Calculated properties

Formula, Space group, Method, Remark, Ratio of bulk to shear moduli (K/G), Longitudinal elastic wave velocity (vl) [km/s], Transverse sound velocity [km/s], Average sound velocity [km/s], θD [K], Minimum lattice thermal conductivity κ_min [W/(m K)]
monoclinic Ag₈InZn₂, C2/m, r²SCAN, "metallic, and in good metals electrons carry most of the heat", 3.80, 3.70, 1.63, 1.84, 213, 0.58
orthorhombic LuO₁₂Y₇, I2₁2₁2₁, r²SCAN, -, 2.25, 6.58, 3.48, 3.89, 471, 1.2
orthorhombic Ba₂SSi, Cmcm, r2SCAN+rVV10, "metallic, and in good metals electrons carry most of the heat", 1.82, 3.96, 2.23, 2.48, 232, 0.46
tetragonal CCuFeLa₂, P4/mmm, r²SCAN, "metallic, and in good metals electrons carry most of the heat", 2.06, 4.49, 2.43, 2.72, 293, 0.68